Simulation summary

* α-quartz SiO2 [P3221], substitutional P on the Si site paired with substitutional B on the Si site (P(Si)–B(Si)), charge -1, spin 1/2, about C1 symmetry, nucleus: P with 4 O at 1.60 to 1.75 Å, part of the defect and with the most spin: HSE06 (remark: this charge is never the stable one; the isotropic part lacks core polarization) isotropic ³¹P hyperfine coupling constant 3109 MHz, axial hyperfine parameter b of phosphorus-31 (with A∥ = a + 2b) 131 MHz
* beta-Si3N4, substitutional P on the Si site paired with substitutional C on the N site (P(Si)–C(N)), charge +1, spin 1/2, on the N site with 3 Si at a mean 1.73 Å, about Cs symmetry, nucleus: P with 3 N at 1.66 Å and 1 C at 1.74 Å, part of the defect, 1.74 Å from the atom with the most spin: DD-PBE0 on HSE06 geometries (remark: the isotropic part lacks core polarization) isotropic ³¹P hyperfine coupling constant -91.3 MHz, axial hyperfine parameter b of phosphorus-31 (with A∥ = a + 2b) 4.78 MHz
* zinc-blende GaP [F-43m], interstitial Ga, charge 0, spin 1/2, about Cs symmetry, nucleus: P with 4 Ga at 2.35 to 2.36 Å, 5.31 Å from the atom with the most spin, mean of 2 alike: DD-PBE0 on HSE06 geometries (remark: this charge is never the stable one; the state is in doubt; the isotropic part lacks core polarization) isotropic ³¹P hyperfine coupling constant 49.2 MHz, axial hyperfine parameter b of phosphorus-31 (with A∥ = a + 2b) 3.82 MHz
* ZB InP, In-site vacancy (V(In)), charge -2, spin 1/2, about C3v symmetry, nucleus: P with 4 In at 2.56 to 2.58 Å, 4.08 Å from the atom with the most spin, mean of 3 alike: r2SCAN on HSE06 geometries (remark: the isotropic part lacks core polarization) isotropic ³¹P hyperfine coupling constant 40.3 MHz, axial hyperfine parameter b of phosphorus-31 (with A∥ = a + 2b) 15.5 MHz